DFT results

amorphous SiO2 surface with 4.1 F atoms per nm², reaction MoOCl4 → MoOCl3* + Cl* (opening one of the surface's Si-O bonds), 10 Pa gas pressure, 1.45 nm² cell by transition-state theory on rev-vdW-DF2//r2SCAN+rVV10 (remark: this method missed its lab check on sticking probabilities; a higher saddle may lie on the way; one patch of a glass that a learned potential made; the slab has a lower form; with estimated vibrations) → log10 of the surface reaction rate constant relative to the adsorbed state, k in s⁻¹, T = 250 °C 0.8
bare W(110), (cyclopentadienyl)tris(dimethylamido)hafnium adsorbed on a full inhibitor layer of benzenethiol (bound by PhSH → C6H5S* + ½ H2; 2.0 per nm²), 1.48 nm² cell by r2SCAN+rVV10 → shortest distance from the molecule's H to an inhibitor's S 2.86 angstrom, height of the precursor's Hf relative to the undisturbed layer's topmost non-H atom 4.1 angstrom, sum of the Bader net atomic charges over the adsorbed molecule -0.01 e
a-HfO2 slab with 6.7 surface OH per nm², reaction [C4H9S]* + HfCp(OMe)3 → OMe* + [C4H9S]Hf(C5H5)(OMe)2 (HfCp(OMe)3 = (cyclopentadienyl)trimethoxohafnium) at a full inhibitor layer of butanethiol (bound by BuSH + OH* → C4H9S* + H2O; 3.3 per nm²), less one molecule per cell,, simulation cell cross-section 1.19 nm² by rev-vdW-DF2//r2SCAN+rVV10 (remark: not checked against measurements; one patch of a glass that a learned potential made) → energy of the separated products relative to the separated reactants 1.16 eV
clean TiN (100) facet, reaction Rh(acac)3 → Rh(acac)2* + acac* (Rh(acac)3 = tris(acetylacetonato)rhodium), simulation cell cross-section 1.78 nm² by optB88-vdW//r2SCAN+rVV10 (remark: not checked against measurements) → ΔE, separated reactants → adsorbed products -3.69 eV
clean ruthenium (0001) surface, reaction Ta(NMe2)5 → Ta(NMe2)4* + NMe2* (Ta(NMe2)5 = pentakis(dimethylamido)tantalum) at a full inhibitor layer of bis(dimethylamino)dimethylsilane (bound by SiMe2(NMe2)2 → SiC6H17N2* + ½ H2; 1.9 per nm²), less one molecule per cell,, 10 Pa gas pressure, 1.57 nm² cell by transition-state theory on rev-vdW-DF2//r2SCAN+rVV10 (remark: not checked against measurements; from a constrained structure, not a true saddle; the inhibitors move aside, over an unknown barrier; the top may be a constrained point on the way into the layer; with estimated vibrations) → log10 of the net rate per site in s⁻¹ at 150 °C, for this reaction in the absence of competing ones -14.6, log10 of the net rate per site in s⁻¹ at 250 °C, for this reaction in the absence of competing ones -13.1, log10 of the net rate per site in s⁻¹ at 350 °C, for this reaction in the absence of competing ones -12.2
clean copper (111) surface, reaction MoO2(acac)2 → C10H13MoO6* + H* (by C-H scission; MoO2(acac)2 = bis(acetylacetonato)dioxomolybdenum), simulation cell cross-section 1.48 nm² by r2SCAN+rVV10 (remark: this method missed its lab check on barriers; from a constrained structure, not a true saddle) → surface reaction barrier starting from the adsorbed state 0.91 eV, E_TS relative to the separated reactants -1.29 eV
Mo(110), with half a layer of O in threefold hollows (2×1), tricarbonyl(trimethylenemethane)ruthenium adsorbed, 1.12 nm² cell by transition-state theory on rev-vdW-DF2//r2SCAN+rVV10 (remark: not checked against measurements; a lower, reacted state exists) → Arrhenius E_a for molecular desorption at 250 °C 0.65 eV, log10 of the rate constant for non-dissociative desorption in s⁻¹ at 150 °C 11.3, log10 of the rate constant for non-dissociative desorption in s⁻¹ at 250 °C 12.8
unpassivated Si(100) with a p(2×2) asymmetric-dimer structure compared to a-HfO2 with 6.7 OH sites per square nanometer, initial uptake of Si2H6 with no inhibitor, at 10 Pa precursor by transition-state theory on rev-vdW-DF2//r2SCAN+rVV10 (no better than guessing on published processes) (remark: this method missed its lab check on sticking probabilities; first steps on ideal surfaces, not a film's selectivity; one patch of a glass that a learned potential made; this approach missed its lab check on selectivity) → log10 of the ratio of the uptake rate on bare Si to that on HfO2 at 400 °C 4.1